| Compound | Space group | System | Theory | Remark | Result |
|---|---|---|---|---|---|
| calcium scandium selenide CaSc2Se4 | P2/m, no. 10 | - | r²SCAN+rVV10 | - | formation energy from the elements -2.1 eV per atom |
| W2ReTc intermetallic | P4_2/mmc, no. 131 | - | r²SCAN | - | formation energy from the elements 0.1 eV per atom |
| magnesium beryllium selenide MgBe2Se3 | Cc, no. 9 | - | r²SCAN | - | atomic volume 20 Å³ per atom |
| MoNS | R-3m, no. 166 | temperature: 300 | Boltzmann equation in r²SCAN+rVV10 | - | r²SCAN+rVV10 κl,avg at room temperature 72.0 W/m·K; mean ratio of phonon line width to phonon frequency at room temperature (DFT-BTE, r2SCAN) 0.25 %; fraction of the phonon thermal conductivity carried by interband tunneling at room temperature (r2SCAN BTE) 0.10 % |
| Tl2HfSi3O9 | P6_3/m, no. 176 | - | r²SCAN | - | compression modulus 75 GPa |
| RbB18N18(N3) | Pm, no. 6 | - | r²SCAN+rVV10 | - | ρ_calc 2.31 g cm⁻³; decomposition energy ΔEd (compound minus competing phases) 18 meV atom⁻¹; E_coh 6.65 eV per atom |
| Re4Os2Ir intermetallic | P6_3/mmc, no. 194 | - | r²SCAN, with independent particles | - | k (film, λ = 365 nm) 3.93; n_film(365 nm) 4.06 |
| Pt2SeS | P-4m2, no. 115 | (102) surface plane | r²SCAN | may be polar | surface energy σ 0.9 J m-2 |
| iridium boride Ir2B | Pnnm, no. 58 | - | r²SCAN | - | atomic volume 12 Å³ per atom |
| zirconium tungsten nitride ZrW2N4 | Pmc2_1, no. 26 | - | HSE06 | - | computed minimum direct energy gap 0.91 eV |
| ThTc2SiC | Cmcm, no. 63 | - | r²SCAN | - | atomic volume 16 Å³ per atom |
| Cu2BeGeTe4 | I-4, no. 82 | - | strained cells' stresses (r²SCAN+rVV10) | - | longitudinal elastic modulus (AMSET input) 101 GPa |